DFT results

- grain boundary diffusion of Ge along the Σ5 (310)[001] symmetric tilt grain boundary in fcc Au: DFT-PBEsol (remark: the same calculation in r2SCAN missed its lab check; may depend on the cell's width) migration energy of the Ge interstitial or interstitialcy along [001] 0.40 eV, migration energy of the Ge interstitial or interstitialcy along [1-30] 0.70 eV